Calculated properties

At the HSE06 ΔSCF on r2SCAN+rVV10 geometries level, a C atom (in C5H16NSi, which has no bond to the surface; bonded to 3 H and Si; C-Si 1.85 Å; one of 2 alike) of reacted SiMe3(NMe2) (turned into C5H16NSi (with H from the slab, with no bond to the surface)) on α-quartz SiO2(10-10) with 7.6 vicinal ≡Si-OH per nm² (adsorption density 0.76 nm⁻²) (remark: its lab check passed, but had no case like this; other products may be lower) shows a C 1s core-level binding energy (CLBE, from the surface's pre-adsorption vacuum level, aligned to one measured peak) of 290.47 eV.
At the DFT-HSE06 level, a nitrogen dangling bond with three Ga neighbours plus an added F atom, near the interface of an Al2SiO5 on GaN(0001) stack (1.2 Å from the Al2SiO5/N-face GaN(000-1) interface (interface 2), on the GaN side) (remark: one site in one model; the site was built around H, so may be tight; a lower structure may be missing; not checked against measurements) shows a binding energy of F referenced to interstitial F (5.1 Å into GaN), Fermi energy at the VBM of GaN, positive = bound of 3.85 eV.
According to r2SCAN + T-matrix, Zn at the C position in 4H-SiC (space group P6_3mc) (4H host, spin-1/2 defect on the hexagonal carbon lattice site, net charge -1) (remark: not checked against measurements; the defect's scattering is probably a little low; a charged defect's resonance can depend on the cell's size; leaves out scattering by the defect's spin or reorientation; rough, as its electronic state depends on the k-points) has a lowest frequency of resonant phonon scattering, identified from phase shifts, sharp or broad of 4.0 THz.
At the r2SCAN + Kubo-Greenwood on PBEsol geometries level, random substitution of rhodium by copper in Rh (space group Fm-3m) (mean over directions with stationary atoms, 12.0 defects for every 100 sites of the host lattice) shows a residual (zero-temperature) resistivity of 28.1 uOhm cm and a specific residual resistivity of the defects ρ_0/c of 2.3 μΩ cm per % of sites.
According to optB88-vdW//rev-vdW-DF2, the reaction Hf(CH3)* → Hf* + CH3* on Hf/N-terminated HfN(100) (remark: the same calculation in rev-vdW-DF2 missed its lab check) has an activation energy from the adsorbed reactant of 1.04 eV.
According to PBEsol ΔSCF on r2SCAN+rVV10 geometries, a C atom (in CH3; bonded to 3 H, and to Pt of the surface; one of 3 alike) of the adsorbed product of the step AlMe2* → AlMe* + Me* (earlier: AlMe3 monomer dissociates at its bond to Me) on bare (111)-oriented platinum surface (adsorption density 0.94 nm⁻²) (remark: not checked against measurements; one Me had left the Al atom beforehand, which the equation doesn't show; the program warned about the relaxation's electronic state; the product may have lower forms) has a ΔBE(C 1s) vs. C bonded to 3 H and Al in AlMe3(g) (adsorbate-free surface work function added) of -0.76 eV.
At the LAK on r2SCAN geometries level, an O atom (bonded to 2 Ga; 3.73 Å from the defect) at interstitial H (charge +1; as a hydroxyl; nearest metals Ga at 2.3 Å, Zn at 2.4 Å, Zn at 2.8 Å, Ga at 3.0 Å and Ga at 3.3 Å) in amorphous Ga-Zn mixed oxide with a molar Ga-to-Zn ratio of 5:1 (remark: such values missed their lab check; a learned potential made the glass) shows an oxygen-17 quadrupolar coupling C_Q of 4.23 MHz.
According to r2SCAN+rVV10, single V atom on free-standing ML 1T-PtS2 with a top-bottom S vacancy pair at the shortest possible separation (remark: not checked against measurements; may not be converged; the empty opening is metastable; a trap on the path costs more to leave) has an energy barrier for passing through the monolayer from the landing site of 0.53 eV.
According to RPBE//r2SCAN+rVV10, the reaction AsH3(g) → AsH2* + H* (dissociative adsorption; AsH2 goes to the Ga atom and H to the N atom) at two top atoms that face each other across a trough (bare Ga and bare N) on bare GaN(10-10) (1.32 nm² surface cell) (remark: r2SCAN+rVV10 missed its lab check on barriers) has an energy barrier measured from the adsorbed state of 0.25 eV, an apparent barrier referenced to separated reactants of 0.01 eV and an activation energy for the back reaction of 1.41 eV.
According to PBEsol (partly with r2SCAN force constants) + T-matrix and Boltzmann transport, interstitial H in zinc-blende AlP (space group F-43m) (charge -1, no free-carrier scattering) (remark: the same calculation in r2SCAN missed its lab check on dopants that give free carriers; the defect's scattering is probably a little low; rough, as an atom is too loosely held to be harmonic) has a lattice contribution to the thermal conductivity at 300 K with 1 × 10¹⁷ defects per cm³ of 82.3 W/m·K, a 300 K lattice thermal conductivity at a defect density of 1E18 cm-3 of 79.9 W/m·K, a lattice thermal conductivity κ_l (300 K, 1e19 defects/cm³) of 69.0 W/m·K, a lattice thermal conductivity at 300 K for a defect concentration of 1 × 10²⁰ cm⁻³ of 38.0 W/m·K and a phonon thermal conductivity at 300 K and a defect density of 1 × 10²¹ cm⁻³ of 9.57 W/m·K.
According to HSE06 on r2SCAN geometries, a Zn atom (bonded to 4 O; 3.24 Å from the defect) at an O vacancy with one H 3.4 Å away (charge -1; as H on metal; the missing O was bonded to 3 In and 1 Ga; the metals nearest to the vacant site are Ga at 1.5 Å, Zn at 1.9 Å, Ga at 2.2 Å, Zn at 3.2 Å and Ga at 3.3 Å) in amorphous form of InGaZnO4 (remark: such values missed their lab check; a learned potential made the glass; metals trap two of the electrons, and in HSE06 such forms are almost never as stable as charge +1) has an electric quadrupole interaction constant C_Q(⁶⁷Zn) of 31.1 MHz.
At the r2SCAN+rVV10 level, the reaction C2H5* → H* + C2H4(g) (β-hydride elimination; the group's β H atom goes to a surface Al atom that is two bonds from its site) at two neighbouring top atoms (Al-C2H5 and Al-H) on (0001) surface of AlN, hydrogen-terminated away from the reaction site (0.75 ML H coverage, 1.00 nm² surface cell) (remark: not checked against measurements) shows an overall reaction energy, products separated of 2.12 eV, a reaction energy ΔE before by-product desorption, products adsorbed of 1.00 eV and an energy required to desorb the gaseous product of 1.13 eV.
According to r2SCAN+rVV10, a Ti atom (in Cl3H5HfN3Ti; bonded to 2 N and 3 Cl, and to N of the surface) of the adsorbed product of the step Hf-N-H* + TiCl4 → Hf-N-TiCl3* + HCl (earlier: HfCl4 binds at N-H and loses Cl as HCl, then NH3 replaces the grafted group's Cl with NH2, releasing HCl (three times)) on (0001) face of beta-Si3N4 bearing 6.0 NH2 and 6.0 NH species per square nanometre (adsorption density 0.67 nm⁻²) (remark: the product may have lower forms) has a length of the shortest titanium–nitrogen bond of 1.86 angstrom, a maximum Ti–N bond length of 2.09 angstrom, a length of the shortest titanium–chlorine bond of 2.23 angstrom, a maximum Ti–Cl bond length of 2.54 angstrom, a Ti(adsorbate)-N(surface) bond distance of 2.45 angstrom and a perpendicular height above the outermost heavy atom of the adsorbate-free substrate of 2.4 angstrom.
At the LAK on r2SCAN geometries level, an In atom (neighbours O at 2.07, 2.09, 2.12, 2.27 and 2.28 Å; nearest metal Ga at 2.97 Å; 3.85 Å from the defect) at an O vacancy holding one H (charge 0; as H on metal; the missing O was bonded to 1 In and 2 Ga; nearest metals Ga at 1.7 Å, In at 2.2 Å, Ga at 2.9 Å, Ga at 3.2 Å and Ga at 3.6 Å) in a-In–Ga–Zn–O with cation ratio In:Ga:Zn = 1:4:1 (remark: not checked against measurements; a learned potential made the glass; it may ionize in a larger cell; the isotropic part lacks core polarization; this form is never the stable one in HSE06) shows an isotropic hyperfine interaction with the indium-115 nucleus of 89.0 MHz, a smallest-magnitude eigenvalue of the In-115 hyperfine matrix of 88.0 MHz, a middle eigenvalue of the In-115 hyperfine matrix (ordered by magnitude) of 89.0 MHz and a principal hyperfine parameter A_ii of ¹¹⁵In (largest in magnitude) of 89.0 MHz.
At the transition-state theory on PBEsol level, an indium adatom on hafnium (0001) (remark: the same calculation in r2SCAN+rVV10 missed its lab check on barriers; only a scale, as the barrier is under 3 kT) shows a site-to-site jump frequency per path along the easiest direction at 400 °C of 1.8e+11 s⁻¹.
According to ωB97X-D3(BJ), the product complex of the gas-phase protolysis TaH2Cp2I + HI → TaHCp2I2 + H2 (singlet) has a Ta–H separation for the bond that undergoes scission in the reaction of 4.77 angstrom, a Mayer bond index of the Ta-H bond that the reaction cleaves of 0.00, a H–I separation for the bond that undergoes scission in the reaction of 3.45 angstrom, a Mayer bond index of the H-I bond that the reaction cleaves of 0.00, a Ta–I distance (bond formed in the reaction) of 2.83 angstrom and a Mayer bond order (MBO) of the Ta–I bond created during the reaction of 0.91.
According to r2SCAN ΔSCF on HSE06 geometries, an O atom (bonded to 3 Al at 1.77 to 1.98 Å; 2.1 Å from the defect's centre; 4.7 Å into the amorphous Al2O3 from the interface) at an O vacancy (charge +2; 4.3 Å into the amorphous Al2O3 from the interface) in a stack of a-Al2O3-coated a-InGaZnO4 (remark: atoms' shifts narrowly missed their lab check; one small model of the interface; includes a wider rearrangement of the stack) has an oxygen 1s binding energy minus its average over the interior of the amorphous Al2O3 lacking the defect of 0.40 eV.
According to ωB97M-V/SMD//B3LYP-D4, the aqueous-phase reaction of two molecules of HF with the low-k SiCOH model cluster Si(OSiH3)2(OH)–CH3 that breaks the Si–C bond (associative reaction path, 1 M etchant as a preformed complex, 3 added explicit waters) (remark: this method missed its lab check) has a Gibbs free energy of association of the separated reactants into the reactant complex at 25 °C of 32.8 kJ/mol, a ΔG_TS1 referenced to the separate reactants (Si–F bond making and H transfer, T = 25 °C) of 74.4 kJ/mol, a ΔG of the adduct intermediate with respect to the separate reactants at 25 °C of 59.7 kJ/mol, a G_rel of TS2 (Si–C scission + 2 H transfers, 25 °C, zero at isolated reactants) of 175.2 kJ/mol and a ΔG_PC relative to isolated reactants (T = 25 °C) of -78.1 kJ/mol.
At the r2SCAN on r2SCAN+rVV10 geometries level, intact adsorbed SiHCl3 on amorphous Al2O3 with 7.2 F per nm² (coverage 0.90 per nm²) (remark: one small patch, and a learned potential made the glass; the surface is metastable, as it has a lower form; at best metastable, as a reacted form is lower) shows a ΔE_vac (adsorbate-covered minus adsorbate-free surface) of -0.53 eV.
At the HSE06 ΔSCF level, an O atom (bonded to 1 H at 1.05 Å and 2 Al at 1.77 to 1.81 Å; bonded to the added H; 0.6 Å into the amorphous Al2O3 from the interface) at an O vacancy with added H (charge +3; 0.6 Å into the amorphous Al2O3 from the interface) in a stack of a-Al2O3-coated a-SiO2 (remark: atoms' shifts narrowly missed their lab check; one small model of the interface; includes a wider rearrangement of the stack; atoms move off their sites; the passivant doesn't stay bonded at the defect) shows a change in the same atom's O 1s binding energy on introducing the defect of 4.34 eV.
At the DFT-HSE06 level, a W monovacancy in 2H-WSe2 (μ_tot(q = 0) = 2 μB, μ_tot(q = -1) = 3 μB, q = 0 in a metastable atomic configuration) (remark: the spin is unsure; such values missed their lab check) shows a Franck–Condon relaxation energy in charge state 0 after a vertical transition from charge state -1 of 0.10 eV, a Huang–Rhys factor in charge state 0, starting from the geometry of charge state -1 of 11, an accepting-mode phonon energy ħΩ for charge state 0, along the 0/-1 configuration coordinate of 9 meV, a Franck–Condon relaxation energy in charge state -1 after a vertical transition from charge state 0 of 0.10 eV, a Huang–Rhys factor in charge state -1, starting from the geometry of charge state 0 of 11 and an accepting-mode phonon energy ħΩ for charge state -1, along the 0/-1 configuration coordinate of 9 meV.
According to ωB97M-V/C-PCM//B3LYP-D4, the aqueous cleavage of the Ti-N bond of Ti(NH2)3-NHTi(NH2)3 (a cluster model of a nitrogen-rich nitride of Ti) by water (hydrolytic cleavage in neat water with 3 additional explicit waters) (remark: this method missed its lab check; the metal has fewer neighbors than in many solids, so may react far more easily than its film; the metal may hold too few waters; ωB97M-V's barriers on metals are below measured ones; forms with a further bridge, which can be much lower, were left out) has a log10 k (Eyring, per bond, k in s⁻¹, 25 °C, pure water) of 7.1.
According to optB88-vdW//rev-vdW-DF2, the reaction SiCl4* → SiCl3* + Cl* on Si-terminated PtSi(011) (axes b < a < c) precovered with 3.8 PF3 per nm² (surface cell area 1.58 nm²) (remark: the same calculation in rev-vdW-DF2 missed its lab check on clean surfaces' barriers; the layer has a lower arrangement that the search missed; the barrier may be too high, as the path starts above the reactants' lowest state; the surface itself rearranges; the layer rearranges into a higher form than its reference, and a lower one may exist; it binds differently on the clean surface) has a transition-state destabilisation relative to the clean surface, both energies referenced to the gas (positive = less stable) of 0.47 eV.
According to DFT-r2SCAN, an O atom (bonded to 3 Zn; 3.32 Å from the defect) at interstitial H (charge +1; as a hydroxyl; nearest metals Zn at 2.4 Å, Zn at 2.5 Å, Zn at 2.7 Å, In at 2.8 Å and Zn at 3.0 Å) in amorphous In-Zn oxide (In:Zn = 1:3) (remark: such values missed their lab check; a learned potential made the glass) has an oxygen-17 quadrupolar coupling C_Q of 4.04 MHz and an electric field gradient asymmetry parameter of 0.53.
At the optB88-vdW//rev-vdW-DF2 level, the reaction Ir(CH2CHCH2)(CO)3(g) + 3 (CH3)2NNH2(g) → Ir(s) + 3 CH3NCH2(g) + 3 HCN(g) + 3 CO(g) + 11/2 H2(g) (remark: this method missed its lab check, putting depositions too far uphill) shows an electronic contribution to the reaction energy of 6.81 eV, a reaction free energy at 200 °C with each gas at 1 bar of -1.96 eV, a reaction free energy at 300 °C with each gas at 1 bar of -3.44 eV and a reaction free energy at 400 °C with each gas at 1 bar of -4.93 eV.
According to DFT-HSE06, Mn on Si's site in Si2CN4 (space group Aea2) has a nearest-neighbour Mn–N distance, charge state +1 of 1.71 angstrom, a distance of the Mn atom from the lattice site, charge +1 of 0.05 angstrom, a nearest-neighbour Mn–N distance, charge state 0 of 1.81 angstrom, a distance of the Mn atom from the lattice site, charge 0 of 0.16 angstrom, a nearest-neighbour Mn–N distance, charge state -1 of 1.90 angstrom and a distance of the Mn atom from the lattice site, charge -1 of 0.22 angstrom.
According to rev-vdW-DF2, Si(CH3)2 adsorbed on Al/Cu-terminated η2-CuAl(001) (axes b < c < a) has a minimum bond length from adsorbed-species silicon to surface aluminum of 2.50 angstrom, a C-H bond length of the adsorbed species of 1.10 angstrom and a C-Si bond length of the adsorbed species of 1.90 angstrom.
According to DFT-r2SCAN, a Ga atom (bonded to 4 O; to 5 O without the defect; 3.89 Å from the defect) at an O vacancy holding two H (charge 0; as two H on metals; the missing O was bonded to 3 Ga; nearest metals Ga at 2.0 Å, Ga at 2.1 Å, Ga at 2.5 Å, Ga at 3.4 Å and In at 3.5 Å) in amorphous In-Ga oxide (In:Ga = 1:5) (remark: not checked against measurements; a learned potential made the glass; with the core hole its sign may differ) has a Ga 1s binding energy shift in the initial-state approximation, relative to the Ga mean in the pristine film of 0.28 eV and a change in the atom's initial-state Ga 1s binding energy on introducing the defect of 0.11 eV.
According to PBE0-D3(BJ)/SMD//B3LYP-D4, the aqueous cleavage of the Si-Si bond of SiH(OSiH3)2-SiH3 (a cluster model of silicon's native oxide) by HF2⁻ with NH4⁺ (associative reaction path, 1 M etchant as a preformed complex, 3 added explicit waters) (remark: this method missed its lab check) has a Gibbs free energy of association of the separated reactants into the reactant complex at 25 °C of 34.0 kJ/mol, a free energy of TS1 with respect to the isolated reactants at 25 °C (Si–F formation with 2 H transfers) of 56.6 kJ/mol, a ΔG of the adduct intermediate with respect to the separate reactants at 25 °C of 36.1 kJ/mol, a Gibbs free energy of TS2 (Si–Si cleavage with 2 H transfers) relative to the separated reactants at 25 °C of 78.8 kJ/mol and a ΔG_PC relative to isolated reactants (T = 25 °C) of -88.3 kJ/mol.
At the HSE06 on r2SCAN geometries level, an O atom (bonded to 2 Ga and 1 Zn; 3.77 Å from the defect) at an O vacancy (charge +2; the missing O was bonded to 1 Ga and 3 Zn; nearest metals Zn at 2.3 Å, Zn at 2.5 Å, Zn at 2.6 Å, Ga at 2.8 Å and Zn at 3.2 Å) in a-In–Ga–Zn–O with cation ratio In:Ga:Zn = 1:3:6 (remark: such values missed their lab check; a learned potential made the glass; includes a lasting rearrangement of the glass) shows an oxygen-17 quadrupolar coupling C_Q of 5.14 MHz.
At the DFT-HSE06 level, a Si monovacancy in zircon (ZrSiO4) (q = 0, S = 1, approximate C1 symmetry) (remark: a lower, rearranged state exists; the state is in doubt) shows a N↑ − N↓ summed over all O atoms of 1.99 electrons, a N↑ − N↓ summed over all Si atoms of 0.00 electrons and a N↑ − N↓ summed over all Zr atoms of 0.01 electrons.
At the r2SCAN+rVV10 level, the band of the skeletal bend at C bonded to C and three F (mixed with the antisymmetric C-F stretch of CF bonded to C and two F; skeletal bend at C bonded to C and two O; the 2nd highest in wavenumber of 4 such; one mode per cell) at the reacting site after the step OH* + CF3COOH → O2CCF3* + H2O on OH-covered monoclinic HfO2(-111) (2.3 terminal OH nm⁻², 2.3 bridging OH nm⁻²) (cell area 1.3 nm²) (remark: not checked against measurements; the product may have lower forms) shows an IR band intensity per simulation cell (electric field along the surface normal) of 0.5 km/mol.